LiMgPdSb (F-43m) was studied in r2SCAN (remark: the lattice has imaginary phonons at 295 K in one or more functionals), where its unit-cell parameter a equals 6.503 Å.
Within LDA, wz-GaN with a cation-site Gd concentration of 16.7% ((0001) film at -3% biaxial strain, one quasi-random Ga40Gd8N48 cell) (remark: not checked against measurements) is found to have an a lattice parameter of 3.164 Å and a c of 5.349 Å.
Within r2SCAN+rVV10, layered hexagonal (held flat) AlN with Sc on 33.3% of the cation sites (clamped to the wurtzite phase's (0001) plane at -3% biaxial strain, one quasi-random Al32Sc16N48 cell) (remark: not checked against measurements) is found to have an a lattice parameter of 3.164 Å and a c of 4.650 Å.
wz-AlN with a cation-site Yb concentration of 8.33% (stress-free, one quasi-random Al44Yb4N48 cell) was studied in PBEsol (remark: not checked against measurements), where its a lattice parameter equals 3.168 Å and its c equals 5.018 Å.
rs-AlN with 29.2 cation% Sc (stress-free, one quasi-random Al34Sc14N48 cell) was studied in r2SCAN, where its a lattice parameter equals 4.196 Å.
Sr-doped polar orthorhombic ZrO2 (Pca2₁) with Sr on 3.12% of cation sites and charge-compensating vacancies on 1.56% of O sites ((111) film at 0% biaxial strain, one quasi-random Zr31SrO63 cell) was studied in LDA (remark: not checked against measurements), where its a lattice parameter equals 5.222 Å, its cell length b equals 5.022 Å and its c equals 5.053 Å.
zinc blende ZnO doped with 8.33% Sr on the cation sites (stress-free, one quasi-random Zn44Sr4O48 cell) was studied in PBEsol (remark: not checked against measurements), where its a lattice parameter equals 4.615 Å.
wurtzite ZnO with Li on 4.17% of the cation sites and Sc on 4.17% of the cation sites (stress-free, one quasi-random Zn44Li2Sc2O48 cell) was studied in HSE06 (remark: not checked against measurements), where its a lattice parameter equals 3.257 Å and its c equals 5.209 Å.